{"formula": "IrNi", "sg": "I4_1/amd", "xc": "MS-B86bl", "volume [Å³ per atom]": 12.2}